DFT results

r2SCAN on HSE06 geometries gives interstitial B in BN (F-43m) (charge 0, spin 1/2, about C2v symmetry, nucleus: B with 3 N at 1.54 to 1.57 Å and 1 B at 1.55 Å, 2.33 Å from the atom with the most spin, mean of 2 alike) a CQ(¹¹B) of -1.81 MHz and a N↑ − N↓ in the atom's Voronoi cell of 0.137 electrons.